| Crystal | Symmetry | Case | Method | Result |
|---|---|---|---|---|
| CuCaF<sub>4</sub> | I4/mcm | bands: r2scan | constrained RPA (on r2SCAN's bands without spin) | cRPA Hubbard U for the frontier d bands 6.7 eV; U_cRPA/W for the frontier d states 17.52; ion-to-ion electron-transfer cost over the orbitals' spread due to hopping 21.55 |
| FeCa<sub>2</sub>O<sub>4</sub> | P2<sub>1</sub>/c | - | constrained RPA (on PBEsol's bands without spin) | cRPA Hubbard U for the frontier d bands 2.4 eV; cRPA Hund's coupling J for the frontier d bands 0.33 eV; U_cRPA/W for the frontier d states 0.50; ion-to-ion electron-transfer cost over the orbitals' spread due to hopping 1.50 |
| LiFeF4 | Cmmm | bands: r2scan | constrained RPA (on r2SCAN's bands without spin) | cRPA Hubbard U for the frontier d bands 6.4 eV; cRPA Hund's coupling J for the frontier d bands 0.55 eV; U_cRPA/W for the frontier d states 2.01; ion-to-ion electron-transfer cost over the orbitals' spread due to hopping 15.51 |
| NaVF3 | Pnma | bands: r2scan | constrained RPA (on r2SCAN's bands without spin) | cRPA Hubbard U for the frontier d bands 6.3 eV; cRPA Hund's coupling J for the frontier d bands 0.50 eV; U_cRPA/W for the frontier d states 7.58; ion-to-ion electron-transfer cost over the orbitals' spread due to hopping 10.72 |
| CrB3O6 | P63/mmc | bands: r2scan | constrained RPA (on r2SCAN's bands without spin) | cRPA Hubbard U for the frontier d bands 5.6 eV; cRPA Hund's coupling J for the frontier d bands 0.53 eV; U_cRPA/W for the frontier d states 2.62; ion-to-ion electron-transfer cost over the orbitals' spread due to hopping 3.24 |
| CuBrCl | P2<sub>1</sub> | - | constrained RPA (on PBEsol's bands without spin) | cRPA Hubbard U for the frontier d bands 2.1 eV; cRPA Hund's coupling J for the frontier d bands 0.30 eV; U_cRPA/W for the frontier d states 1.63; ion-to-ion electron-transfer cost over the orbitals' spread due to hopping 2.49 |
| Li7VF9 | Cm | - | constrained RPA (on PBEsol's bands without spin) | cRPA Hubbard U for the frontier d bands 6.9 eV; cRPA Hund's coupling J for the frontier d bands 0.48 eV; U_cRPA/W for the frontier d states 3.20; ion-to-ion electron-transfer cost over the orbitals' spread due to hopping 4.20 |
| double perovskite CuSr<sub>2</sub>TeO<sub>6</sub> | - | - | constrained RPA (on PBEsol's bands without spin) | cRPA Hubbard U for the frontier d bands 1.9 eV; U_cRPA/W for the frontier d states 2.91; ion-to-ion electron-transfer cost over the orbitals' spread due to hopping 3.00 |
| GaCuKF<sub>6</sub> | P4mm | bands: r2scan | constrained RPA (on r2SCAN's bands without spin) | cRPA Hubbard U for the frontier d bands 5.5 eV; cRPA Hund's coupling J for the frontier d bands 0.63 eV; U_cRPA/W for the frontier d states 2.52; ion-to-ion electron-transfer cost over the orbitals' spread due to hopping 3.27 |
| belloite (CuOHCl) | - | - | constrained RPA (on PBEsol's bands without spin) | cRPA Hubbard U for the frontier d bands 3.1 eV; cRPA Hund's coupling J for the frontier d bands 0.40 eV; U_cRPA/W for the frontier d states 2.29; ion-to-ion electron-transfer cost over the orbitals' spread due to hopping 2.34 |
| Zr<sub>2</sub>AgNaF<sub>11</sub> | P-1 | bands: r2scan | constrained RPA (on r2SCAN's bands without spin) | cRPA Hubbard U for the frontier d bands 4.1 eV; U_cRPA/W for the frontier d states 30.19; ion-to-ion electron-transfer cost over the orbitals' spread due to hopping 28.00 |
| VCa<sub>2</sub>O<sub>4</sub> | Cmce | - | constrained RPA (on PBEsol's bands without spin) | cRPA Hubbard U for the frontier d bands 3.1 eV; cRPA Hund's coupling J for the frontier d bands 0.38 eV; U_cRPA/W for the frontier d states 1.51; ion-to-ion electron-transfer cost over the orbitals' spread due to hopping 1.21 |
| ZnCu<sub>2</sub>O<sub>3</sub> | I-4m2 | bands: r2scan | constrained RPA (on r2SCAN's bands without spin) | cRPA Hubbard U for the frontier d bands 2.9 eV; U_cRPA/W for the frontier d states 1.88; ion-to-ion electron-transfer cost over the orbitals' spread due to hopping 1.76 |
| CuSO4 | P-1 | - | constrained RPA (on PBEsol's bands without spin) | cRPA Hubbard U for the frontier d bands 2.9 eV; U_cRPA/W for the frontier d states 3.15; ion-to-ion electron-transfer cost over the orbitals' spread due to hopping 3.77 |
| Ba3Mn2O8 | R-3m | - | constrained RPA (on PBEsol's bands without spin) | cRPA Hubbard U for the frontier d bands 3.3 eV; cRPA Hund's coupling J for the frontier d bands 0.37 eV; U_cRPA/W for the frontier d states 6.07; ion-to-ion electron-transfer cost over the orbitals' spread due to hopping 7.52 |
| RuRbO<sub>4</sub> | Pnma | bands: r2scan | constrained RPA (on r2SCAN's bands without spin) | cRPA Hubbard U for the frontier d bands 4.4 eV; cRPA Hund's coupling J for the frontier d bands 0.22 eV; U_cRPA/W for the frontier d states 9.99; ion-to-ion electron-transfer cost over the orbitals' spread due to hopping 9.29 |
| AgCO3 | Pmn21 | - | constrained RPA (on PBEsol's bands without spin) | cRPA Hubbard U for the frontier d bands 2.7 eV; U_cRPA/W for the frontier d states 1.61; ion-to-ion electron-transfer cost over the orbitals' spread due to hopping 1.60 |
| CoBaO<sub>2</sub> | P3<sub>1</sub>21 | bands: r2scan | constrained RPA (on r2SCAN's bands without spin) | cRPA Hubbard U for the frontier d bands 4.8 eV; cRPA Hund's coupling J for the frontier d bands 0.49 eV; U_cRPA/W for the frontier d states 2.00; ion-to-ion electron-transfer cost over the orbitals' spread due to hopping 2.53 |
| ZnCuO<sub>2</sub> | P-4m2 | bands: r2scan | constrained RPA (on r2SCAN's bands without spin) | cRPA Hubbard U for the frontier d bands 2.9 eV; U_cRPA/W for the frontier d states 1.79; ion-to-ion electron-transfer cost over the orbitals' spread due to hopping 1.80 |
| VK<sub>2</sub>F<sub>6</sub> | I4/mmm | bands: r2scan | constrained RPA (on r2SCAN's bands without spin) | cRPA Hubbard U for the frontier d bands 6.9 eV; cRPA Hund's coupling J for the frontier d bands 0.51 eV; U_cRPA/W for the frontier d states 29.94; ion-to-ion electron-transfer cost over the orbitals' spread due to hopping 39.47 |
| V<sub>2</sub>MgO<sub>5</sub> | Cmcm | - | constrained RPA (on PBEsol's bands without spin) | cRPA Hubbard U for the frontier d bands 2.4 eV; U_cRPA/W for the frontier d states 2.23; ion-to-ion electron-transfer cost over the orbitals' spread due to hopping 2.50 |
| beta-Cu2P2O7 | C2/m | - | constrained RPA (on PBEsol's bands without spin) | cRPA Hubbard U for the frontier d bands 5.5 eV; cRPA Hund's coupling J for the frontier d bands 0.51 eV; U_cRPA/W for the frontier d states 2.24; ion-to-ion electron-transfer cost over the orbitals' spread due to hopping 4.11 |
| NiO | Fm-3m | bands: r2scan | constrained RPA (on r2SCAN's bands without spin) | cRPA Hubbard U for the frontier d bands 6.5 eV; cRPA Hund's coupling J for the frontier d bands 0.65 eV; U_cRPA/W for the frontier d states 1.47; ion-to-ion electron-transfer cost over the orbitals' spread due to hopping 3.14 |
| CuH2F4 | P21/c | - | constrained RPA (on PBEsol's bands without spin) | cRPA Hubbard U for the frontier d bands 4.6 eV; cRPA Hund's coupling J for the frontier d bands 0.61 eV; U_cRPA/W for the frontier d states 3.30; ion-to-ion electron-transfer cost over the orbitals' spread due to hopping 3.20 |
| AgKF<sub>3</sub> | I4/mcm | bands: r2scan | constrained RPA (on r2SCAN's bands without spin) | cRPA Hubbard U for the frontier d bands 5.8 eV; cRPA Hund's coupling J for the frontier d bands 0.31 eV; U_cRPA/W for the frontier d states 1.56; ion-to-ion electron-transfer cost over the orbitals' spread due to hopping 1.46 |
| RbPdF4 | P4/mmm | bands: r2scan | constrained RPA (on r2SCAN's bands without spin) | cRPA Hubbard U for the frontier d bands 5.8 eV; cRPA Hund's coupling J for the frontier d bands 0.32 eV; U_cRPA/W for the frontier d states 1.11; ion-to-ion electron-transfer cost over the orbitals' spread due to hopping 1.89 |
| Cu3Zn(OH)6Cl2 | R-3m | - | constrained RPA (on PBEsol's bands without spin) | cRPA Hubbard U for the frontier d bands 2.5 eV; U_cRPA/W for the frontier d states 2.06; ion-to-ion electron-transfer cost over the orbitals' spread due to hopping 1.86 |
| CoF3 | I41/amd | bands: r2scan | constrained RPA (on r2SCAN's bands without spin) | cRPA Hubbard U for the frontier d bands 6.2 eV; cRPA Hund's coupling J for the frontier d bands 0.52 eV; U_cRPA/W for the frontier d states 1.51 |
| monoclinic CuF<sub>2</sub> | - | - | constrained RPA (on PBEsol's bands without spin) | cRPA Hubbard U for the frontier d bands 1.6 eV; U_cRPA/W for the frontier d states 1.16; ion-to-ion electron-transfer cost over the orbitals' spread due to hopping 1.34 |
| V<sub>2</sub>Tl<sub>3</sub>Br<sub>9</sub> | P-3m1 | bands: r2scan | constrained RPA (on r2SCAN's bands without spin) | cRPA Hubbard U for the frontier d bands 3.3 eV; cRPA Hund's coupling J for the frontier d bands 0.41 eV; U_cRPA/W for the frontier d states 5.54; ion-to-ion electron-transfer cost over the orbitals' spread due to hopping 3.57 |
| CoHgCsF<sub>6</sub> | I-4m2 | bands: r2scan | constrained RPA (on r2SCAN's bands without spin) | cRPA Hubbard U for the frontier d bands 4.8 eV; cRPA Hund's coupling J for the frontier d bands 0.44 eV; U_cRPA/W for the frontier d states 1.53 |
| WNiO<sub>4</sub> | P2/c | bands: r2scan | constrained RPA (on r2SCAN's bands without spin) | cRPA Hubbard U for the frontier d bands 2.7 eV; cRPA Hund's coupling J for the frontier d bands 0.47 eV; U_cRPA/W for the frontier d states 2.50; ion-to-ion electron-transfer cost over the orbitals' spread due to hopping 3.27 |